Simulation summary

compound, symmetry, theory, result
AgNd3SiS7, "P63, no. 173", r2SCAN meta-GGA, valence-band hole effective mass within the ab plane 1.1 m_e; c-axis hole effective mass 4.3 m_e
HfCrSc2S6, "R3, no. 146", r2SCAN meta-GGA, valence-band hole effective mass within the ab plane 6.2 m_e; c-axis hole effective mass 3.3 m_e
RhY2K3O6, "C2/m, no. 12", r2SCAN meta-GGA, valence-band hole effective mass at an angle of 4° to the reciprocal axis a* 8.3 m_e; mh* (∥ b) 9.4 m_e; hole eff. mass (4° from c) 11 m_e
CuSbOSe, "Pmc21, no. 26", r2SCAN meta-GGA, "c-axis hole effective mass 1.2 m_e; m*h,a 1.6 m_e; mh* (∥ b) 2.1 m_e"
SnMgSr2S5, "Cmc21, no. 36", r2SCAN meta-GGA, "m*h,a 1.0 m_e; c-axis hole effective mass 2.5 m_e; mh* (∥ b) 15 m_e"
Zr2Li6O7, "C2/c, no. 15", r2SCAN meta-GGA, mh* (∥ b) 1.2 m_e; hole effective mass at 2° from [10−1] 2.6 m_e; hole effective mass at 4° from [101] 8.9 m_e
Tl6ICl5, "C2/m, no. 12", r2SCAN+rVV10, hole effective mass at 6° from [10−1] 0.34 m_e; hole effective mass at 8° from [101] 0.61 m_e; mh* (∥ b) 0.62 m_e
GdTeAt, "Pmmn, no. 59", r2SCAN+rVV10, "m*h,a 0.36 m_e; mh* (∥ b) 0.65 m_e; c-axis hole effective mass 3.1 m_e"